Simulation summary

| Compound | Space group | Method | Result |
|---|---|---|---|
| EuSr4Cl10 | I4/mmm, No. 139 | HSE | computed band gap 3.86 eV |
| AgLaSi2 | P21/m, No. 11 | r²SCAN | unscreened intraband plasma energy 2.81 eV; unscreened plasma energy (minimum over polarisation directions) 1.90 eV; lowest plasmon energy 13.59 eV; αs (opaque sample) 47 %; daylight transmittance of a 10 nm film 24 %; bandwidth of hyperbolic dispersion 0.00 eV |
| CsAgMoBr6 | C2 | r2SCAN+U+rVV10 shifted to the HSE06 gap | computed E_onset − Eg 0.04 eV; E_onset (direct absorption, α = 10/μm) 1.32 eV; direct-transition absorption coefficient α(589 nm) 4.3 per μm; theoretical maximum power conversion efficiency of a 0.5 μm thick solar cell from direct absorption 24.8 % |
| KTaAs2O8 | C2/m, No. 12 | r²SCAN | average QTAIM atomic volume of K 21.0 Å³; average QTAIM atomic volume of Ta 8.9 Å³; average QTAIM atomic volume of As 8.2 Å³; average QTAIM atomic volume of O 17.1 Å³ |